First-principles data

Task: estimate the HSE result for La(Hf)–Cu(i) in monoclinic HfO2.
Answer: metastable (-1/0) CTL above the VBM 5.19 eV, metastable (-1/0) CTL below the CBM 0.50 eV, metastable (-2/-1) CTL above the VBM 4.80 eV and metastable (-2/-1) CTL below the CBM 0.88 eV